With r²SCAN, we obtain for tetragonal TiTa2Fe3 (P4/mmm, No. 123) (remark: doubtful: a reported test of magnetic order or of stability may not show what is said of it) a net magnetic moment μ of 0.34 μB per atom.